Task: estimate the r²SCAN result for DyNi2B2C [I4/mmm].
Answer: volume per atom 10.7 Å³ per atom

Task: estimate the r2SCAN+rVV10 result for MgBeTe2 [I-42d].
Answer: volume per atom 27.5 Å³ per atom

Q: What does r²SCAN give for Sm2MgS4 [Fd-3m]?
A: The volume per atom is 26.0 Å³ per atom.

Q: What does r2SCAN+rVV10 give for Ba7Al4Ge9 [Fmm2]?
A: The volume per atom is 28.7 Å³ per atom.

Q: What does r2SCAN+U give for Ca8La8Mn7Fe8VO48 [P1]?
A: The volume per atom is 11.3 Å³ per atom.

Q: What does r²SCAN give for Ca3InP3 [Pnma]?
A: The volume per atom is 24.1 Å³ per atom.

Q: What does PBEsol give for Zr5Ga2C3 [R-3m]?
A: The volume per atom is 15.8 Å³ per atom.

Task: estimate the r²SCAN result for Ba3Ta4O12F2 [R-3m].
Answer: volume per atom 14.7 Å³ per atom

Q: What does r²SCAN give for Co4Zn [I4/m]?
A: The volume per atom is 11.4 Å³ per atom.

Q: What does r2SCAN+rVV10 give for In2Bi [P6_3/mmc]?
A: The volume per atom is 28.3 Å³ per atom.

Q: What does r2SCAN+rVV10 give for Ag2InAlSe4 [I-4]?
A: The volume per atom is 25.9 Å³ per atom.

Q: What does r²SCAN give for Ca3InN3 [P6_3/m]?
A: The volume per atom is 17.2 Å³ per atom.

Q: What does r2SCAN+rVV10 give for La2PbHO [P4/nmm]?
A: The volume per atom is 22.4 Å³ per atom.

Task: estimate the r2SCAN+rVV10 result for Rh4GeSb3 [Pm].
Answer: volume per atom 17.6 Å³ per atom

Q: What does r²SCAN give for Hf2AlSi2 [Immm]?
A: The volume per atom is 16.6 Å³ per atom.

Task: estimate the r2SCAN+rVV10 result for HgBeSe2 [P-4m2].
Answer: volume per atom 22.4 Å³ per atom